Calculated properties

Formula	Symmetry	System	Functional	Electron affinity χ [eV]
germanium diiodide	R-3m	2D slab, layer count 3	rev-vdW-DF2	3.97